Calculated properties

| compound | symmetry | case | theory | remark | result |
|---|---|---|---|---|---|
| the reaction Ru(cymene)(tmm)* → Ru(cyclo[C(CH(CH3)2)CHCHC(CH2)CHCH])(tmm)* + H* on Ru(0001) precovered with 3.8 NH per nm² | - | 1.59 nm² cell, cymene: p-cymene, tmm: trimethylenemethane | harmonic transition-state theory on r2SCAN+rVV10//rev-vdW-DF2 | the same calculation in rev-vdW-DF2 missed its lab check on clean surfaces' barriers; may be too fast, as any rise to the separated fragments isn't counted | lg(k$_{fwd}$/s⁻¹) at 200 °C 11.4; lg(k$_{fwd}$/s⁻¹) at 300 °C 11.7; lg(k$_{fwd}$/s⁻¹) at 400 °C 11.9 |
| 4H-carborundum | - | (S$_{C}$–O$_{C}$) defect complex, lowest-energy structure taken separately for each charge | HSE06 | not checked against measurements | change in defect formation energy at -1.5% volumetric strain under hydrostatic deformation, charge state 0 313 meV; change in defect formation energy at +1.5% volumetric strain under hydrostatic deformation, charge state 0 -313 meV; ΔE$_{form}$ (+2% biaxial strain, (001) plane, q = 0) -1183 meV; E$_{form}$(ε = -1%) − E$_{form}$(ε = 0), uniaxial σ ∥ [100], q = 0, lowest-energy orientation 110 meV; E$_{form}$(ε = +1%) − E$_{form}$(ε = 0), uniaxial σ ∥ [100], q = 0, lowest-energy orientation -258 meV |
| amorphous indium gallium oxide with an atomic In:Ga ratio of 2:1 | - | O atom (bonded to 1 In and 2 Ga; 2.58 Å from the defect) at interstitial H (charge -1; as H on metal; nearest metals Ga at 1.7 Å, In at 1.9 Å, In at 2.9 Å, In at 3.2 Å and Ga at 3.6 Å) | r2SCAN | not checked against measurements; a learned potential made the glass; usually not the lowest form at this charge; without the cell's charged background, about 0.2 eV higher per unit of positive charge; with the core hole its sign may differ | initial-state ΔBE(O 1s) vs. the O mean in the defect-free film 0.30 eV; ΔE$_{B}$(O 1s, initial state) with respect to the same site in the defect-free cell 0.04 eV |
| polar Pca2_1 Hf$_{0.5}$Zr$_{0.5}$O$_{2}$(001) slab between the (110) faces of two molybdenum electrodes shorted together | - | 8 cation planes thick, ordered alloy, bcc Mo strained to fit the film, abrupt single-domain model, polarization counted from cubic fluorite, with Zr in place of all the outermost cations at its top interface, polarized away from the top interface | r2SCAN+rVV10 | not checked against measurements | out-of-plane polarization change ΔP$_{z}$ from cubic fluorite to the film-center structure at zero field 51.6 μC/cm²; electric flux density at the center of the film 50.8 μC/cm²; out-of-plane strain at the film center relative to bulk with the same in-plane lattice parameters 0.0 %; mean out-of-plane polar shift between the cation and anion sublattices in the bulk 0.29 Å |
| Mg_i in a-C:H with 36 at.% H | - | net charge 0, mean of per-cell minimum-energy sites | DD-PBE0 on r2SCAN geometries | not checked against measurements; the glass is a bond-switching model; the glass settled further in some cells | formation energy with μ_Mg set to the energy of an isolated Mg atom -0.15 eV |
| adsorbed Al(CH$_{3}$) on the mixed Al/Ni-terminated (110) surface of NiAl with an Al(CH$_{3}$) precoverage of 5.3 per nm² | - | A = 0.94 nm² | rev-vdW-DF2 | - | sum of net atomic Bader charges over the adsorbate 0.89 e; work-function difference between the surface with and without the adsorbate -0.01 eV; largest harmonic frequency of the adsorbed species 3014 1/cm |
| thermal ALD of HfSi on Si-terminated HfSi(210) (axes b < c < a) from HfCpCl3, then SiH3N(CH3)2 | - | doses: 10 Pa for 2 s then 100 Pa for 10 s, with 5 s purges | a mean-field microkinetic model on r2SCAN+rVV10//rev-vdW-DF2 (worse than guessing on published processes) | this model missed its lab check; the model has no sink for the precursor's carbon, so any that stays limits growth; no growth of HfSi, with solid Si3N4 favoured; that may be false, as this functional puts deposition too far uphill | net number of Hf atoms deposited per unit area per cycle at 100 °C 0.00 atoms/nm²; net number of Si atoms deposited per unit area per cycle at 100 °C 0.00 atoms/nm² |
| zirconium disilicide | Cmcm, #63 | Ca diffusion via vacancies, Si-site substitution with a V_Si partner, c < a < b setting | PBEsol on r2SCAN geometries | not checked against measurements; activation energies built on it missed their lab check | migration energy along [100] 1.74 eV; upper bound on the migration barrier within the (010) plane 1.80 eV; upper-bound activation energy for migration in three dimensions 2.74 eV; peak energy of the highest impurity–vacancy exchange step, measured from the most strongly bound impurity–vacancy pair 1.74 eV |